{"compound": "ordered Nb2Te0.25S0.75", "space_group": "I4mm", "method": "HSE12s", "remark": "doubtful: it includes the strain energy of another functional's geometry", "enthalpy of mixing ΔH_mix from the P4/nmm end members Nb2Te and Nb2S [meV atom⁻¹]": 1.379}